First-principles data

H6Mg2Sr (P-31m), -1.5% biaxial strain parallel to (11-20); optPBE-vdW (remark: without LO-TO splitting); maximum zone-center phonon frequency (no LO-TO splitting): 1356 1/cm
CuMgO4V (Cmcm); DFT-PBEsol; ΔEf: -2.1 eV/atom
AuSnSb (F-43m); SevenNet-0 (machine-learned potential); cell volume per atom: 27 Å^3/atom
Cs2PbSb2 (Ibam); DFT-r2SCAN; calculated band gap: 0.5 eV